DFT results

When tetragonal Fe₂Co₄AlGa (P4/mmm) (superlattice with 1/1 periodicity) is calculated with WC, the mean density of states in a window of roughly ±0.4 eV centred on EF is 0.465 states/eV per atom, the spin polarization around the Fermi energy is -5.61 % and the maximum atom-resolved spin moment is 2.763 μB.
When rhombohedral Sc₄Os₃Ru₃Co₂ (R3̄m) (superlattice with 2/2 periodicity) is calculated with DFT-r2SCAN, the mean density of states in a window of roughly ±0.4 eV centred on EF is 0.776 states/eV per atom, the spin polarization around the Fermi energy is -19.65 % and the maximum atom-resolved spin moment is 1.483 μB.
We ran DFT-r2SCAN on hexagonal YAgGe (P6₃/mmc) and found that its mean density of states in a window of roughly ±0.4 eV centred on EF is 0.302 states/eV per atom.
We ran BEEF-vdW on orthorhombic SrPd₂Al (Pmmn) and found that its mean density of states in a window of roughly ±0.4 eV centred on EF is 0.376 states/eV per atom.
When orthorhombic YSi₃ (Cmcm) is calculated with DFT-PBEsol, the mean density of states in a window of roughly ±0.4 eV centred on EF is 0.337 states/eV per atom.
We ran DFT (LDA) on Ru2Al3 (I4/mmm) and found that its mean density of states in a window of roughly ±0.4 eV centred on EF is 0.350 states/eV per atom.
When rocksalt zinc telluride (Fm3̄m) is calculated with SCAN, the mean density of states in a window of roughly ±0.4 eV centred on EF is 0.447 states/eV per atom.
When rhombohedral MgZr₂ (R3̄m) is calculated with HSE03, the mean density of states in a window of roughly ±0.4 eV centred on EF is 0.571 states/eV per atom.
We ran DFT-PBEsol on cubic LaZrMn₄ (F4̄3m) (superlattice with 1/1 periodicity) and found that its mean density of states in a window of roughly ±0.4 eV centred on EF is 1.214 states/eV per atom, its spin polarization around the Fermi energy is 11.73 %, its maximum atom-resolved spin moment is 1.766 μB, its magnetocrystalline anisotropy energy E_MCA (positive favors an easy axis) is 0.000 meV atom⁻¹, its Ku is 0.000 MJ/m³ and its μ_orb of the most magnetic element is -0.010 μB.
When tetragonal CoIn₂ (P4/mmm) is calculated with DFT-HSE06, the mean density of states in a window of roughly ±0.4 eV centred on EF is 0.415 states/eV per atom.
We ran r2SCAN+SOC on LaDyCo4B2C2 (Amm2) (1 + 1 superlattice) (remark: not the ground state) and found that its mean density of states in a window of roughly ±0.4 eV centred on EF is 0.502 states/eV per atom, its maximum atom-resolved spin moment is 4.590 μB and its maximum absolute site-resolved orbital moment m_orb is 0.835 μB.
We ran DFT-HSE06 on Ti2GaC (R3m) and found that its mean density of states in a window of roughly ±0.4 eV centred on EF is 0.268 states/eV per atom.
When tetragonal Mg₂Cd₂CoCu₃ (P4/mmm) (superlattice with 2/2 periodicity) is calculated with r2SCAN-L, the mean density of states in a window of roughly ±0.4 eV centred on EF is 0.366 states/eV per atom and the spin polarization around the Fermi energy is -13.35 %.
In the lab, Al (Fm-3m) shows a Young's modulus of 70 GPa (bulk). In the lab, Al (fcc, Fm-3m) shows a shear modulus of 25 GPa (298 K). When hcp Al (P63/mmc) is calculated with DFT-HSE06, the mean density of states in a window of roughly ±0.4 eV centred on EF is 0.377 states/eV per atom, the Hill-averaged shear modulus GH is 19.93 GPa, the E_VRH is 55.14 GPa, the elastic stiffness c11 is 113.9 GPa, the elastic stiffness c12 is 58.41 GPa and the elastic stiffness c13 is 62.09 GPa.
When orthorhombic Nb₅Cr (Cmmm) is calculated with AM05, the mean density of states in a window of roughly ±0.4 eV centred on EF is 1.251 states/eV per atom.
When orthorhombic ZrTiTa₂Co₂ (Cmmm) (superlattice with 1/1 periodicity) is calculated with DFT-r2SCAN, the mean density of states in a window of roughly ±0.4 eV centred on EF is 1.040 states/eV per atom.
When LiCu2Pd2In (P-4m2) (2 + 2 superlattice) is calculated with DFT-r2SCAN, the mean density of states in a window of roughly ±0.4 eV centred on EF is 0.353 states/eV per atom.
We ran rMS-RPBEl on monoclinic Sr₂In₂Sn₃ (C2/m) and found that its mean density of states in a window of roughly ±0.4 eV centred on EF is 0.400 states/eV per atom.
We ran DFT-PBEsol on monoclinic In₂Te (C2/m) and found that its mean density of states in a window of roughly ±0.4 eV centred on EF is 0.423 states/eV per atom.
When Zr2Al (Cmcm) is calculated with r2SCAN-L, the mean density of states in a window of roughly ±0.4 eV centred on EF is 0.915 states/eV per atom.
We ran BLYP on cubic K₂FeRuO₆ (Fm3̄m) (superlattice with 1/1 periodicity) and found that its mean density of states in a window of roughly ±0.4 eV centred on EF is 0.465 states/eV per atom, its spin polarization around the Fermi energy is -1.61 % and its maximum atom-resolved spin moment is 3.339 μB.
We ran DFT (LDA) on hexagonal CaHgGe (P6₃/mmc) (remark: doubtful) and found that its mean density of states in a window of roughly ±0.4 eV centred on EF is 0.206 states/eV per atom.
When cubic ScAgCuGa (F4̄3m) is calculated with v2-sregTM, the mean density of states in a window of roughly ±0.4 eV centred on EF is 0.361 states/eV per atom.
When orthorhombic VWO₄ (Pmn2₁) (superlattice with 2/2 periodicity) is calculated with DFT-PBEsol, the mean density of states in a window of roughly ±0.4 eV centred on EF is 0.460 states/eV per atom, the spin polarization around the Fermi energy is 33.41 % and the maximum atom-resolved spin moment is 1.148 μB.
Experiment gives CoNi (Fm-3m) an ordered moment of 1.8 μB (for Co, neutron diffraction). We ran DFT-r2SCAN on tetragonal CoNi (P4/mmm) (superlattice with 3/3 periodicity) and found that its mean density of states in a window of roughly ±0.4 eV centred on EF is 0.951 states/eV per atom, its spin polarization around the Fermi energy is -73.11 % and its maximum atom-resolved spin moment is 1.951 μB.
When orthorhombic Hf₄Ir₃Rh₃ (Cmmm) (superlattice with 1/1 periodicity) is calculated with DFT-r2SCAN, the mean density of states in a window of roughly ±0.4 eV centred on EF is 0.662 states/eV per atom.
When Pt2Mo-type MoNi₂ is calculated with HSE12s, the mean density of states in a window of roughly ±0.4 eV centred on EF is 0.454 states/eV per atom.
When tetragonal Nb₅RuSi₂ (P4̄m2) is calculated with rev-vdW-DF2, the mean density of states in a window of roughly ±0.4 eV centred on EF is 0.534 states/eV per atom.
We ran DFT-PBEsol on trigonal Au₄In₄SnBi (P3m1) (superlattice with 1/1 periodicity) (remark: doubtful: differences from other cells or methods may come from unequal k-meshes, smearings or other settings) and found that its mean density of states in a window of roughly ±0.4 eV centred on EF is 0.424 states/eV per atom.
When tetragonal InSn (P4/nmm) (superlattice with 4/4 periodicity) is calculated with HSE12s, the mean density of states in a window of roughly ±0.4 eV centred on EF is 0.460 states/eV per atom.
When cubic YCd₃ (Fm3̄m) is calculated with HISS, the mean density of states in a window of roughly ±0.4 eV centred on EF is 0.272 states/eV per atom.
When monoclinic MgCdScN (P2/c) (superlattice with 2/2 periodicity) is calculated with DFT-PBEsol, the mean density of states in a window of roughly ±0.4 eV centred on EF is 0.691 states/eV per atom.